{"formula": "SiH2OCH3(a) → CH3O(a) + SiH2(a) at the Si-terminated NbSi2(10-12) surface", "xc": "rev-vdW-DF2", "remark": "not checked against measurements; the surface itself rearranges", "surface reaction energy ΔE, each adsorbate in its own cell [eV]": -0.29}